At the PBEsol level, the solute Bi on the (111) surface of Cu (space group Fm-3m) (unreconstructed, with the A step (close-packed, with a square microfacet), on the vicinal (557) surface with terraces 12.4 Å wide, one Bi per 7.6 Å of step, relative to Bi in place of a top-layer Cu atom in the terrace's middle) (remark: not checked against measurements) shows a site energy for substitution of a step-edge Cu atom of -0.47 eV, a site energy for substitution of a top-layer Cu atom at the foot of the step of 0.52 eV, a relative energy of the step-bound adatom configuration (additional Cu atom taken at the bulk energy per atom) of -0.35 eV and a relative energy of the adatom-on-terrace configuration (additional Cu atom taken at the bulk energy per atom) of 0.41 eV.